Computed values

formula & case & theory & remark & thermochemical threshold energy at 0 K [eV] \\
\hline
gas-phase ion-pair formation e⁻ + Ir(thd) → Ir⁻ + thd⁺ (rearranged) + e⁻ & thd: 2,2,6,6-tetramethyl-3,5-heptanedionato & B2GP-PLYP-D3(BJ)//ωB97X-D3(BJ) & not checked against measurements & 7.95 \\
the gas-phase dissociative ionization e⁻ + PFCl2 → PFCl⁺ + Cl + 2 e⁻ & - & r2SCAN-D4//ωB97X-D3(BJ) & not checked against measurements & 12.28 \\
gas-phase dissociative ionization e⁻ + MnCp(OH) → MnCp⁺ + OH + 2 e⁻ & - & B2GP-PLYP-D3(BJ)//ωB97X-D3(BJ) & not checked against measurements & 10.89 \\
the gas-phase dissociative electron attachment e⁻ + Zr(tBu)Cl3 → Zr(tBu)Cl2⁻ (rearranged) + Cl & - & ωB97M-V//ωB97X-D3(BJ) & not checked against measurements; a ground state's spin is unsure; spin-contaminated & 4.16 \\
gas-phase dissociative ionization e⁻ + SiMe(OH)2 → Si(OH)2 + CH3⁺ + 2 e⁻ & - & CCSD(T)//ωB97X-D3(BJ) & not checked against measurements & 11.48 \\
the gas-phase dissociative ionization e⁻ + Sn(CF3) → Sn⁺ + CF3 + 2 e⁻ & - & r2SCAN-D4//ωB97X-D3(BJ) & not checked against measurements & 9.42 \\
electron-impact ion-pair formation from gas-phase As(SH) giving As⁺ + SH⁻ & - & PBE0-D3(BJ)//ωB97X-D3(BJ) & not checked against measurements; an atom's spin-orbit lowering may be too small & 10.22 \\
the gas-phase dissociative electron attachment e⁻ + MoMe → Mo + CH3⁻ & - & r2SCAN-D4//ωB97X-D3(BJ) & not checked against measurements & 2.07 \\
dissociative electron attachment to gas-phase Ni(CO)$_2$(PF$_3$) forming PF$_3$⁻ and Ni(CO)$_2$ & - & ωB97M-V//ωB97X-D3(BJ) & not checked against measurements & 1.60 \\
gas-phase dissociative electron attachment e⁻ + TiCl(NMe2)2 → TiCl(NMe2)⁻ + NMe2 & - & r2SCAN-D4//ωB97X-D3(BJ) & not checked against measurements; a ground state's spin is unsure & 2.90 \\
the gas-phase dissociative electron attachment e⁻ + SeO2Cl2 → SeOCl2 + O⁻ & - & PBE0-D3(BJ)//ωB97X-D3(BJ) & not checked against measurements & 0.79 \\
gas-phase DEA reaction RhF$_2$Cl + e⁻ → RhF$_2$⁻ + Cl & - & CCSD(T)//ωB97X-D3(BJ) & not checked against measurements & -0.69 \\
electron-induced heterolysis RhH(PF$_3$)$_3$ → RhH(PF$_3$)$_2$⁺ + PF$_3$⁻ in the gas phase & - & PBE0-D3(BJ)//ωB97X-D3(BJ) & not checked against measurements & 9.92 \\
the gas-phase dissociative electron attachment e⁻ + SnMe2(vinyl) → SnMe(vinyl)⁻ + CH3 & - & CCSD(T)//ωB97X-D3(BJ) & not checked against measurements & 0.66 \\
dissociative electron capture by gaseous Al(CF$_3$)$_3$ to form the Al(CF$_3$)$_2$⁻ anion and neutral CF$_3$ & - & ωB97M-V//ωB97X-D3(BJ) & not checked against measurements & 0.61 \\
gas-phase dissociative electron attachment e⁻ + PMe2(NCO) → PMe(NCO)⁻ + CH3 & - & r2SCAN-D4//ωB97X-D3(BJ) & not checked against measurements & 1.69 \\
the gas-phase dissociative electron attachment e⁻ + TaCl2(OMe) → TaCl(OMe) + Cl⁻ & - & r2SCAN-D4//ωB97X-D3(BJ) & not checked against measurements; a ground state's spin is unsure & 1.24 \\
gas-phase dissociative electron attachment e⁻ + BBr3(NCMe) → BBr3⁻ + MeCN & NCMe: acetonitrile & CCSD(T)//ωB97X-D3(BJ) & not checked against measurements & -0.46 \\
gas-phase dissociative ionization e⁻ + Rh(C5Me5)(C2H4) → Rh(C5Me5) + C2H4⁺ + 2 e⁻ & - & PBE0-D3(BJ)//ωB97X-D3(BJ) & not checked against measurements & 12.31 \\
polar dissociation of an isolated AsOCl$_3$ molecule to AsCl$_3$⁺ and O⁻ by electron impact & - & B2GP-PLYP-D3(BJ)//ωB97X-D3(BJ) & not checked against measurements & 11.92 \\
the gas-phase dissociative electron attachment e⁻ + GeCl3(NEtMe) → GeCl2(NEtMe)⁻ + Cl & - & r2SCAN-D4//ωB97X-D3(BJ) & not checked against measurements & 0.78 \\
the gas-phase ion-pair formation e⁻ + GaH(OH) → GaH⁺ + OH⁻ + e⁻ & - & B2GP-PLYP-D3(BJ)//ωB97X-D3(BJ) & not checked against measurements & 9.59 \\
gas-phase dissociative electron attachment e⁻ + BCl2(StBu) → BCl2 + StBu⁻ & - & ωB97M-V//ωB97X-D3(BJ) & not checked against measurements & 2.42 \\
gas-phase dissociative ionization e⁻ + GaMe2(O2CH) → GaMe(O2CH) + CH3⁺ + 2 e⁻ & - & B2GP-PLYP-D3(BJ)//ωB97X-D3(BJ) & not checked against measurements & 13.07 \\
the gas-phase ion-pair formation e⁻ + CH2FCl → CH2F⁺ + Cl⁻ + e⁻ & - & ωB97M-V//ωB97X-D3(BJ) & not checked against measurements & 8.99 \\
gas-phase dissociative ionization e⁻ + Zr(tBu)Cl3 → Zr(tBu)Cl2⁺ + Cl + 2 e⁻ & - & r2SCAN-D4//ωB97X-D3(BJ) & not checked against measurements & 11.60 \\
formation of the NH$_3$⁺/SiF$_3$⁻ ion pair in electron collisions with free SiF$_3$(NH$_3$) molecules & - & r2SCAN-D4//ωB97X-D3(BJ) & not checked against measurements & 8.28 \\
gas-phase electron-impact dissociative ionization e + CF$_2$Cl → CF$_2$⁺ + Cl + 2e & - & r2SCAN-D4//ωB97X-D3(BJ) & not checked against measurements & 13.48 \\
the gas-phase dissociative ionization e⁻ + Si(OH)4 → Si(OH)3⁺ + OH + 2 e⁻ & - & PBE0-D3(BJ)//ωB97X-D3(BJ) & not checked against measurements & 12.43 \\
gas-phase dissociative ionization e⁻ + SnH3(tBu) → SnH2(tBu) + H⁺ + 2 e⁻ & - & CCSD(T)//ωB97X-D3(BJ) & not checked against measurements & 16.81 \\
gas-phase dissociative ionization e⁻ + SiH(NMe2)2 → Si(NMe2)2 + H⁺ + 2 e⁻ & - & ωB97M-V//ωB97X-D3(BJ) & not checked against measurements & 15.19 \\
polar dissociation of an isolated OsOCl$_4$ molecule to OsOCl$_3$⁺ and Cl⁻ by electron impact & - & B2GP-PLYP-D3(BJ)//ωB97X-D3(BJ) & not checked against measurements & 8.10 \\